Simulation summary

[DFT-LDA] TiGaSb (space group Fdd2), (100) facet, thickness t = 6.6 Å: mean density of states in a window of roughly ±0.2 eV centred on E_F = 0.900 states/eV per atom